Calculated properties

formula  system  method  remark  result
otherwise H-covered Si(110)  reaction SiH2Cl2(g) → SiHCl2* + H* (dissociative adsorption; SiHCl2 goes to the Ge atom and H to the Si atom) at two bonded surface atoms (bare Si and bare Ge), 1.25 nm² cell  HSE06-D3(BJ)//r2SCAN+rVV10 with a ωB97M-V cluster correction  r2SCAN+rVV10 missed its lab check on barriers  surface reaction barrier from the adsorbed reactant, E_act 0.53 eV; apparent barrier referenced to separated reactants 0.04 eV; activation energy for the back reaction 2.32 eV; overall reaction barrier, maximum energy rise from any state to a subsequent state 0.53 eV
alpha-cristobalite SiO2 (101) surface, single silanol coverage 4.9 /nm²  reaction O-H* + Si(nPr)(OMe)3 → O-Si(nPr)(OMe)2* + MeOH (first ligand exchange), 1.63 nm² cell  RPBE//r2SCAN+rVV10  r2SCAN+rVV10 missed its lab check on barriers; a higher saddle may lie on the way  surface reaction barrier from the adsorbed reactant, E_act 1.85 eV; apparent barrier referenced to separated reactants 1.77 eV; backward barrier from the adsorbed products 1.84 eV